| compound | space group | system | theory | remark | substitution energy [eV] |
|---|---|---|---|---|---|
| Cs3MoO3F3 | R3 | substitutional tungsten on the molybdenum site (WMo), 1 of 4 replaced | PBEsol | doubtful: two programs disagree under PBEsol | -0.77 |